Simulation summary

hydroxylated α-quartz SiO2(0001) (9.7 geminal silanols/nm²), etch step (*O)2Si(OH)2 + H2O(g) + H2O(g) → (*O)Si(OH)3 + *OH + H2O(g) (H2O breaking the Si-O back bond, with a second H2O as the proton's relay), 1.44 nm² cell / HSE06-D3(BJ)//r²SCAN+rVV10 / calculated pre-reaction bandgap of the thin slab with surface states 7.64 eV / pre-reaction highest occupied energy level of the slab with respect to vacuum -9.30 eV / vacuum-referenced lowest unoccupied eigenvalue of the slab prior to the step -1.66 eV / calculated electronic band gap of the thin slab model at the end of the step, including surface states, with any evolved gas removed 7.55 eV / vacuum-aligned highest occupied level of the product slab, free of gaseous products -9.15 eV / E_LUMO − E_vac of the slab (after the step, any gaseous product desorbed) -1.60 eV
β-Si3N4(0001) slab capped with 6.0 NH2/nm² and 6.0 NH/nm², etch step (*N)2(*NH)Si(OCH3) + HF(g) + H2O(g) → (*N)2(*NH)SiF + CH3OH(g) + H2O(g) (HF replacing OCH3, with H2O as the proton's relay), 1.50 nm² cell / HSE06-D3(BJ)//r²SCAN+rVV10 / calculated pre-reaction bandgap of the thin slab with surface states 4.23 eV / pre-reaction highest occupied energy level of the slab with respect to vacuum -4.88 eV / vacuum-referenced lowest unoccupied eigenvalue of the slab prior to the step -0.65 eV / calculated energy gap E_g of the thin slab with its surface states at the transition state 4.35 eV / calculated electronic band gap of the thin slab model at the end of the step, including surface states, with any evolved gas removed 4.30 eV / vacuum-aligned highest occupied level of the product slab, free of gaseous products -5.04 eV
silicon (100) surface in the 2×1 reconstruction with one chlorine atom at each end of every dimer, etch step (*Si)2(*SiCl)SiCl + MeOH(g) → (*Si)2(*SiCl)Si(OCH3) + HCl(g) (MeOH replacing Cl), 1.18 nm² cell / HSE06-D3(BJ)//r²SCAN+rVV10 (remark: its k-points omit Γ, so the gap may be too wide) / calculated pre-reaction bandgap of the thin slab with surface states 1.95 eV / pre-reaction highest occupied energy level of the slab with respect to vacuum -6.55 eV / vacuum-referenced lowest unoccupied eigenvalue of the slab prior to the step -4.60 eV / calculated energy gap E_g of the thin slab with its surface states at the transition state 1.94 eV / calculated electronic band gap of the thin slab model at the end of the step, including surface states, with any evolved gas removed 1.95 eV / vacuum-aligned highest occupied level of the product slab, free of gaseous products -6.24 eV